DFT results

Within r2SCAN+D3(BJ)-ATM, Zn<sub>2</sub>GeSiN<sub>4</sub> (I-4) (remark: without LO-TO splitting) is found to have a highest optical phonon frequency at Γ of 842 cm^-1.